crystal  symmetry  method  remark  result
elpasolite Cs$_2$NaLaBr$_6$  Fm-3m, No. 225  r2SCAN+rVV10  -  bulk modulus 19 GPa
Sr$_3$Pd$_3$Al$_8$  Immm, No. 71  DFT-r2SCAN  -  shear elastic modulus 37.5 GPa; elastic modulus 89.7 GPa; Poisson's coefficient ν 0.20; volumetric mass density 4.42 g/cm^3; bulk modulus under hydrostatic loading 39.8 GPa; universal anisotropy index A^U 1.7
Cu(BF$_4$)$_2$  C2/m, No. 12  r2SCAN+rVV10  -  d$_{NN}$(B–F) 1.34 angstrom; d$_{NN}$(Cu–F) 1.88 angstrom
Ba2GdO6Zr  C2/m  DFT-r2SCAN  -  on-site magnetic moment m_Gd 6.72 μB
Sc2IrPtAl4  Amm2  DFT-r2SCAN  metallic, and in good metals electrons carry most of the heat  K/μ 2.09; P-wave velocity V$_P$ 5.35 km/s; sound velocity v$_T$ (shear mode) 2.89 km/s; average acoustic velocity 3.22 km/s; Debye temperature (Θ$_D$) 371 K; κ$_L$,min 0.93 W m⁻¹ K⁻¹
In$_2$AsP  I-42d, No. 122  r2SCAN+rVV10  -  m*$_{DOS}$ (electrons) 0.046 m₀; effective density of states at the conduction band edge at room temperature 2.4e+17 cm⁻³; ΔE to next CB 1.17 eV; hole mass 0.46 m₀; hole DOS mass m$_{dh}$ 1.1 m₀; effective density of states for holes at room temperature 3e+19 cm⁻³
GeO2  Ama2  DFT-r2SCAN  -  average Ge Bader charge 2.55 e; average O Bader charge -1.27 e
Bi$_4$SnTe$_7$  P-3m1, No. 164  DFT-HSE06  -  calculated smallest direct gap 0.81 eV; calculated band gap with SOC 0.00 eV
NaBiS$_2$  R-3m, No. 166  DFT-r2SCAN  -  ab-plane hole mass 0.97 m₀; hole effective mass along the c axis 2.0 m₀
BaRhAuSb$_2$  P4/nmm, No. 129  r2SCAN+rVV10  -  λ$_{dip}$ (reflectance) 530 nm; reflectance R(λ$_{dip}$) 39 %
Na$_2$In$_2$SeS$_3$  C2, No. 5  r2SCAN+rVV10  -  energy separation between the two highest valence bands 0.36 eV
C11H9BrO4  P21  r2SCAN + spin-orbit coupling  -  hole-band spin splitting 0.00 meV; conduction-band spin splitting Δ$_c$ 0.00 meV
MoNi15Al4  P4/mmm  DFT-r2SCAN  -  heat of formation -0.35 eV atom⁻¹
C$_{17}$H$_{19}$IrOS  P-1, No. 2  r2SCAN+rVV10  -  Bader volume averaged over Ir sites 17.6 Å3; Bader volume averaged over H sites 6.7 Å3; Bader volume averaged over C sites 9.8 Å3; Bader volume averaged over O sites 18.2 Å3; Bader volume averaged over S sites 22.0 Å3
Zr$_2$IrPt  Amm2, No. 38  DFT-r2SCAN  -  volume per atom 18.8 Å^3/atom
HgBeS$_2$  Pna2$_1$, No. 33  DFT-r2SCAN  -  m*$_{DOS}$ (electrons) 0.26 m₀; effective density of states at the conduction band edge at room temperature 3.4e+18 cm⁻³; ΔE to next CB 0.54 eV; hole mass 1.0 m₀; hole DOS mass m$_{dh}$ 1.3 m₀; effective density of states for holes at room temperature 3.9e+19 cm⁻³
Na$_3$H$_2$F  P-3m1, No. 164  r2SCAN shifted to the HSE06 gap  -  index of refraction at 589 nm for light polarized perpendicular to the c-axis 1.58; index of refraction along c at a wavelength of 589 nm 1.56
Sr$_2$CoHfO$_6$  P4/mmm, No. 123  r2SCAN+U  -  width of the hyperbolic region 0.17 eV; average interband contribution to Im(ε) in the 800–2500 nm range 2.3
PbFeO(BO$_3$)  Pnma, No. 62  r2SCAN+U  -  VB1–VB2 splitting in the spin channel of the VBM 0.00 eV
GdFeCl  P-3m1  r2SCAN+rVV10  -  on-site magnetic moment m_Gd 7.20 μB; on-site magnetic moment m_Fe -1.88 μB
Cs3Li2CeCl9  P-3m1  r2SCAN + spin-orbit coupling  -  energy separation between the VBM and the split-off band 0.079 eV; hole-band spin splitting 0.00 meV; k-linear spin-splitting coefficient of the valence band 0.00 eV Å; conduction-band spin splitting Δ$_c$ 0.00 meV; spin-splitting parameter α of the conduction band 0.00 eV Å
CaRhPt$_2$B  P4/mmm, No. 123  DFT-r2SCAN  -  d$_{NN}$(Rh–B) 2.10 angstrom; d$_{NN}$(Pt–B) 2.12 angstrom; d$_{NN}$(Ca–Pt) 2.99 angstrom
Ti$_3$Co$_2$Sn$_3$  P-62m, No. 189  DFT-r2SCAN  -  5p-projected electron count per Sn site in the occupied bands 3.0; occupied Sn 5p band centre relative to E$_F$ -3.74 eV
EuH$_2$SiO$_4$  I-42d, No. 122  DFT-r2SCAN  -  on-site magnetic moment m_Eu 6.79 μB
TlAgNpCl$_6$  P-31c, No. 163  r2SCAN+rVV10  -  μ$_{0M}$ 0.13 T
Rb$_2$CeUO$_6$  Fm-3m, No. 225  DFT-r2SCAN  -  calculated energy gap 2.08 eV
CaCd$_2$TeO$_6$  P2$_1$/c, No. 14  DFT-r2SCAN  -  heat of formation -1.75 eV atom⁻¹
BiGeTe$_3$  P-31m, No. 162  r2SCAN+rVV10  -  ∂E$_g$/∂p -265 meV/GPa; calculated change in band gap per unit volumetric strain 5.65 eV; calculated hydrostatic deformation potential of the lowest direct gap (dE/d ln V) 4.09 eV; bulk modulus under hydrostatic loading 21.3 GPa
C$_4$H$_{12}$CuN$_2$O$_4$  P2$_1$/c, No. 14  DFT-HSE06  -  size of the largest magnetic moment inside any copper atomic sphere 0.71 μB
Co$_5$Ir$_2$  C2/m, No. 12  DFT-r2SCAN  -  slope of ln(magnetic moment) vs. ln(volume) 0.48; bulk modulus under hydrostatic loading 224 GPa
NaAuS  Ccce, No. 68  DFT-r2SCAN  -  average electron effective mass 0.64 m₀
BiCInY4  Cmcm  DFT-r2SCAN  -  density of states at the Fermi level with spin-orbit coupling 0.11 per eV per atom